Computed values

r2SCAN+U predicts that monoclinic CaLaCrTaO6 in Pc, no. 7 has a stiffness coefficient c46 of -8.2 GPa.

r2SCAN+rVV10 gives monoclinic Rb3BaCe2S6 in C2/m, no. 12 a stiffness coefficient c11 of 76.2 GPa, a stiffness coefficient c12 of 25.0 GPa, a stiffness coefficient c13 of 23.8 GPa, a stiffness coefficient c22 of 76.0 GPa, a stiffness coefficient c23 of 23.5 GPa and a stiffness coefficient c33 of 59.3 GPa.

r2SCAN predicts that cubic CaPd2In in Fm-3m, no. 225 has a stiffness coefficient c11 of 113 GPa, a stiffness coefficient c12 of 81.8 GPa and a stiffness coefficient c44 of 33.5 GPa.

r2SCAN gives tetragonal Ca2Ni3CuSi4 in P-4m2, no. 115 a stiffness coefficient c11 of 203 GPa, a stiffness coefficient c12 of 45.8 GPa, a stiffness coefficient c13 of 94.4 GPa, a stiffness coefficient c33 of 176 GPa, a stiffness coefficient c44 of 69.2 GPa and a stiffness coefficient c66 of 42.4 GPa.

r2SCAN predicts that orthorhombic Ba2SrAl2Sn2 in Immm, no. 71 has a stiffness coefficient c11 of 84.1 GPa, a stiffness coefficient c12 of 15.1 GPa, a stiffness coefficient c13 of 18.6 GPa, a stiffness coefficient c22 of 55.8 GPa, a stiffness coefficient c23 of 17.2 GPa and a stiffness coefficient c33 of 63.3 GPa.

r2SCAN predicts that Mg2ZnSeS2 in Cmc21 has a stiffness coefficient c44 of 21.2 GPa, a stiffness coefficient c55 of 19.6 GPa and a stiffness coefficient c66 of 21.8 GPa.

r2SCAN gives rhombohedral CaRhF6 in R-3, no. 148 a stiffness coefficient c15 of 7.5 GPa.

r2SCAN gives Sr4RhAg2 in C2/m a stiffness coefficient c44 of 17.5 GPa, a stiffness coefficient c55 of 11.8 GPa, a stiffness coefficient c66 of 15.5 GPa, a stiffness coefficient c15 of -4.9 GPa, a stiffness coefficient c25 of 2.5 GPa and a stiffness coefficient c35 of -2.2 GPa.

r2SCAN gives PbAlIO6 in P312 a stiffness coefficient c11 of 240 GPa, a stiffness coefficient c12 of 99.9 GPa, a stiffness coefficient c13 of 62.2 GPa, a stiffness coefficient c33 of 133 GPa, a stiffness coefficient c44 of 43.9 GPa and a stiffness coefficient c15 of -18.2 GPa.

r2SCAN+rVV10 gives triclinic CuC2O2N2H10Cl2 in P-1, no. 2 a stiffness coefficient c11 of 43.3 GPa, a stiffness coefficient c12 of 11.6 GPa, a stiffness coefficient c13 of 8.4 GPa, a stiffness coefficient c22 of 37.3 GPa, a stiffness coefficient c23 of 19.1 GPa and a stiffness coefficient c33 of 43.0 GPa.

r2SCAN gives rhombohedral K4Ru(NO2)6 in R-3, no. 148 a stiffness coefficient c15 of -1.6 GPa.

r2SCAN gives tetragonal RbNbO(AsO4)Cl in P4/nmm, no. 129 a stiffness coefficient c11 of 164 GPa, a stiffness coefficient c12 of 26.4 GPa, a stiffness coefficient c13 of 9.2 GPa, a stiffness coefficient c33 of 38.1 GPa, a stiffness coefficient c44 of 0.3 GPa and a stiffness coefficient c66 of 23.1 GPa.